r²SCANh run on Al2AsP (space group P-4m2) finished: electronic permittivity = 7.48, lowest optical vibration at Γ = 132 cm⁻¹, highest vibration at Γ, with the longitudinal shift = 468 cm⁻¹
r²SCAN run on Ge3SiS8 (space group P2_1/m) (remark: relaxed again to a c axis 7% longer than its try's) finished: electronic permittivity = 5.00